Crystal, Case, Theory, Remark, Segregation energy from a substitutional site in bulk Mo (negative if bound) [eV]
Mg at the bcc Mo Σ13 (510)[001] symmetric tilt boundary, "substitutional at the most compressed Mo site, one solute per 0.76 nm²", r²SCAN, this method missed its lab check, 0.09